Within r²SCAN, the (100) surface of Sn2Cu4Sr in I4/mcm (remark: on (100), C next to Sr, H to Cu and Sr) is found to have a barrier to splitting adsorbed CH4 in r2SCAN of 1.82 eV, a barrier to splitting gaseous CH4 in r2SCAN of 1.623 eV and a transition-state energy for splitting CH4 in r2SCAN of 1.62 eV.

Within r²SCAN+rVV10, ordered LiIn0.5Al0.5S2 in I-4 is found to have a formation energy of -1.30 eV per atom.

The (11-20) surface of AlCo2Si2 in P-3m1 was studied in r²SCAN (remark: on (11−20), next to Al and Co), where its energy of H2's fragments side by side in r2SCAN equals -1.00 eV.

CaCd2P2 in P-3m1 was studied in r²SCAN+rVV10, where its net magnetic moment equals 0.00 μB per atom.